First-principles data

compound; case; method; result
rock salt GaN with Mg on 4.17% of the cation sites and Ta on 2.08% of the cation sites; stress-free, one quasi-random Ga45Mg2TaN48 cell; r2SCAN+rVV10; "mean Ga charge state from Bader partitioning, positive for electron loss 1.76 e; mean Ta charge state from Bader partitioning, positive for electron loss 2.69 e; mean Mg charge state from Bader partitioning, positive for electron loss 1.72 e; mean N charge state from Bader partitioning, positive for electron loss -1.78 e"
cubic zinc-blende GaN with 4.17% of the cations substituted by Dy; fully relaxed, single Ga46Dy2N48 SQS; r2SCAN+rVV10; "mean Ga charge state from Bader partitioning, positive for electron loss 1.65 e; mean Dy charge state from Bader partitioning, positive for electron loss 1.89 e; mean N charge state from Bader partitioning, positive for electron loss -1.66 e"